First-principles data

compound, space group, system, method, result
zinc copper silicide ZnCuSi, No. 216, same cell size and shape as AuCuSi, SCAN+rVV10, density of states within about 0.2 eV of the Fermi energy 0.294 states/eV per atom; Fermi velocity averaged over the Fermi surface 10.87 10⁵ m/s
BaCuGa2, R-3m, -, GGA-PBEsol, density of states within about 0.2 eV of the Fermi energy 0.737 states/eV per atom; Fermi velocity averaged over the Fermi surface 4.620 10⁵ m/s; arithmetic mean of the Voigt and Reuss shear moduli 27.86 GPa; modulus of elasticity (Hill average) 71.01 GPa; C11 109.2 GPa; C12 37.46 GPa
strontium lanthanum gold phosphide SrLaAu₂P₂, No. 164, same cell size and shape as SrLaPt₂P₂, HSE06, density of states within about 0.2 eV of the Fermi energy 0.284 states/eV per atom
Hg₂GeSiAs₄, No. 121, same cell size and shape as Cd₂GeSiAs₄, r²SCAN, density of states within about 0.2 eV of the Fermi energy 0.147 states/eV per atom
IrRh, P-6m2, -, LDA, density of states within about 0.2 eV of the Fermi energy 1.342 states/eV per atom; Fermi velocity averaged over the Fermi surface 4.476 10⁵ m/s
hafnium tungsten silicide HfWSi, No. 46, -, LDA, density of states within about 0.2 eV of the Fermi energy 0.525 states/eV per atom
Nb5VMo2, C2, -3% uniaxial strain along [100], r2SCAN+rVV10, density of states within about 0.2 eV of the Fermi energy 0.916 states/eV per atom
CuGeAs₂, No. 122, -, HSE06, density of states within about 0.2 eV of the Fermi energy 0.413 states/eV per atom